Calculated properties

When the reaction CH3CH2CH2C* → CH3CH2CHC* + H* on Ru(10-15) is calculated with rev-vdW-DF2 (remark: not checked against measurements), the reaction energy for separately adsorbed reactants and products is -0.35 eV.
When dissociation of adsorbed CH into C and H adatoms on the Al-terminated Al<sub>3</sub>Ti(110) surface is calculated with r²SCAN+rVV10//rev-vdW-DF2 (remark: not checked against measurements), the reaction energy for separately adsorbed reactants and products is 0.83 eV.
We ran optB88-vdW//r²SCAN+rVV10 on the reaction O-H* + MoCp2H2 → O-MoH(C5H5)2* + H2 (MoCp2H2 = bis(cyclopentadienyl)dihydridomolybdenum) on TiN(111), with a full layer of O in the places of the next N, and H on one O in three (0.93 nm² cell) (remark: not checked against measurements) and found that its overall energy change of reaction from isolated reactants to isolated products is 0.37 eV.
We ran r²SCAN+rVV10//rev-vdW-DF2 on the elementary step CH<sub>3</sub>CH<sub>2</sub>CHCH<sub>2</sub>* + * → CH<sub>3</sub>CHCHCH<sub>2</sub>* + H* on Ir(111) (remark: not checked against measurements) and found that its reaction energy for separately adsorbed reactants and products is -0.65 eV.
When Cl loss from SiCl<sub>3</sub>N(CH<sub>3</sub>)<sub>2</sub>* to give SiCl<sub>2</sub>N(CH<sub>3</sub>)<sub>2</sub>* and Cl* on Si-terminated C49-TiSi<sub>2</sub>(021) (a axis shortest, b axis longest) is calculated with RPBE//rev-vdW-DF2 (remark: not checked against measurements), the reaction energy for separately adsorbed reactants and products is -0.51 eV.
We ran r²SCAN+rVV10 on the reaction Si-N + NH3 → Si-NH2 + H-N of one molecule with one Si-N bond in hydrogenated amorphous silicon carbonitride (SiCN:H) with 21% H (modelled as Si46N32C26H28) (at one 1.79 Å bond picked for a low transition state and for a low product, with the attacked Si bonded to 1 H and 3 N, and the leaving N to 3 Si at angles of 89° and 120° to the bond) (remark: this method missed its lab check on reaction energies; the glass is a bond-switching model; this glass's gap and easiest reactions may be those of defects; the molecule falls apart with next to no barrier) and found that its ΔE<sub>rxn</sub> (vs. free molecule + empty glass, negative = favourable) is -1.17 eV.
We ran RPBE//rev-vdW-DF2 on c-C5H5(a) → c-[CCHCHCHCH](a) + H(a) on Co(0001) (remark: not checked against measurements) and found that its reaction energy for separately adsorbed reactants and products is 0.69 eV.
We ran HSE06-D3(BJ)//r²SCAN+rVV10 on the etch step (*O)3Si(CH3) + HF(g) + NH3(g) → (*O)3SiF + CH4(g) + NH3(g) (HF replacing CH3, with NH3 as the proton's relay) on a-SiO<sub>2</sub> with 4.1 Si-CH<sub>3</sub> groups/nm² (at the Si that starts bonded to O at 1.62, O at 1.64, O at 1.67 and C at 1.85 Å, whose 1.85 Å bond breaks, 1.45 nm² cell) (remark: not checked against measurements; may include the release of crowding strain; one patch of a glass that a learned potential made; one site of one small amorphous model) and found that its relative energy of the separated products (separated reactants = 0) is -1.54 eV, its energy of the adsorbed products relative to the separated reactants is -2.01 eV and its total desorption energy of the two gaseous products is 0.47 eV.